First-principles data

rigid-ion Morse (force field) predicts that Mg3ZnO4 (magnesium zinc oxide) (Pmmm, #47) ((100) in-plane biaxial strain of +1%) has a strain energy per atom of 2.009 meV/atom and an average in-plane stress (tensile positive) of 3.379 GPa.

GFN1-xTB (tight binding) predicts that GaIn5N5As (Cm, #8) (+2% (001) biaxial strain, out-of-plane dimension fixed) has a strain energy per atom of 6.971 meV/atom and an average in-plane stress (tensile positive) of 3.025 GPa.

rVV10 gives C (R-3m, #166) (strained +3.6% in shear between [1-100] and [11-20]) (remark: doubtful: the cell may not be fully relaxed) a strain energy per atom of 15.58 meV/atom and a shear stress τ of 15.18 GPa.

LDA gives Ge3Sn2SeTe4 (Imm2, #44) ((001) in-plane biaxial strain of +3%) a strain energy per atom of 16.37 meV/atom and an average in-plane stress (tensile positive) of 3.095 GPa.

GFN1-xTB (tight binding) gives InAl3BAs5 (R3m) (+1.5% shear strain between [11-20] and [1-100]) a strain energy per atom of 0.235 meV/atom and a shear stress τ of 0.285 GPa.

MACE-MPA-0 (machine-learned potential) predicts that VCoGe (Pnma) (-1.6% biaxial strain in the (001) plane) has a strain energy per atom of 5.036 meV/atom and an average in-plane stress (tensile positive) of -3.913 GPa.

r2SCAN predicts that Cu3Ag3In2 intermetallic (R-3m, #166) ((10-10) in-plane biaxial strain of -1.5%) (remark: doubtful) has a strain energy per atom of 2.748 meV/atom.

PET-MAD-S 1.6 (machine-learned potential) predicts that SiGe3 (P3m1, #156) ((0001) in-plane biaxial strain of +1.5%) has a strain energy per atom of 4.873 meV/atom and an average in-plane stress (tensile positive) of 2.276 GPa.

r2SCAN predicts that BaSn2Te3 (barium tin telluride) (P-3m1, #164) (-1.2% uniaxial deformation along [0001]) has a strain energy per atom of 0.685 meV/atom and a uniaxial stress (+ tensile, − compressive) of -0.457 GPa.

CHGNet 0.3.0 (machine-learned potential) predicts that SrCaNi4F12 (strontium calcium nickel fluoride) (C2/m, #12) (+2% (001) biaxial strain, out-of-plane dimension fixed) has a strain energy per atom of 4.230 meV/atom and an average in-plane stress (tensile positive) of 2.317 GPa.

PBEsol predicts that CaH2 (calcium hydride) (Fm-3m, #225) ((001) in-plane biaxial strain of +0.5%) has a strain energy per atom of 0.131 meV/atom and an average in-plane stress (tensile positive) of 0.523 GPa.

MACE-MPA-0 (machine-learned potential) predicts that CaF2 (Fm-3m) (+0.5% uniaxial strain along [111]) has a strain energy per atom of 0.070 meV/atom and a uniaxial stress (+ tensile, − compressive) of 0.319 GPa.

PBEsol predicts that AlGa7N4P4 (P3m1, #156) (strained +1.12% in shear between [0001] and [11-20]) has a strain energy per atom of 0.302 meV/atom and a shear stress τ of 0.560 GPa.

r2SCAN gives SnPbSeTe (Pmm2, #25) (+2.4% (001) biaxial strain, out-of-plane dimension fixed) a strain energy per atom of 10.58 meV/atom and an average in-plane stress (tensile positive) of 2.187 GPa.

PET-MAD-S 1.6 (machine-learned potential) gives RbAu2PSe4 (I222) (+2.25% biaxial strain in the (001) plane) a strain energy per atom of 4.477 meV/atom and an average in-plane stress (tensile positive) of 1.072 GPa.

MEAM (force field) gives Ti3Co5 (Cmmm) (+1% uniaxial strain along [001], other dimensions held) a strain energy per atom of 0.949 meV/atom and a uniaxial stress (+ tensile, − compressive) of 2.481 GPa.

r²SCAN+D3(BJ) gives Ga2InTeSe2 (P3m1, #156) ((0001) in-plane biaxial strain of -2%) a strain energy per atom of 7.594 meV/atom and an average in-plane stress (tensile positive) of -2.153 GPa.

PET-OMat-S (machine-learned potential) predicts that Na2UO4 (Pbam) (+3% shear strain between [100] and [010]) has a strain energy per atom of 1.058 meV/atom and a shear stress τ of 0.781 GPa.

MACE-MPA-0 (machine-learned potential) predicts that La2PdCuO6 (lanthanum palladium copper oxide) (R-3, #148) ((0001) in-plane biaxial strain of +1%) has a strain energy per atom of 1.881 meV/atom and an average in-plane stress (tensile positive) of 2.393 GPa.

PBEsol predicts that D019 AlTi3 (strained +5.4% in shear between [1-100] and [0001]) has a strain energy per atom of 9.253 meV/atom and a shear stress τ of 3.390 GPa.

rev-vdW-DF2 predicts that ZrAs2O6F2 (P-3m1) (+2.4% uniaxial strain along [0001]) has a strain energy per atom of -0.217 meV/atom and a uniaxial stress (+ tensile, − compressive) of 0.219 GPa.

r2SCAN predicts that cubic perovskite TiBaO3 (strained +4.5% in shear between [001] and [110]) has a strain energy per atom of 10.72 meV/atom and a shear stress τ of 5.967 GPa.

PET-OMat-S+D3(BJ) (machine-learned potential) gives InGaPSb (P2221) (+2% biaxial strain in the (001) plane) a strain energy per atom of 5.072 meV/atom and an average in-plane stress (tensile positive) of 1.441 GPa.

PET-OMat-S (machine-learned potential) predicts that BiZnMgSbN4 (Pc, #7) ((001) in-plane biaxial strain of +2%) has a strain energy per atom of 2.019 meV/atom and an average in-plane stress (tensile positive) of 1.125 GPa.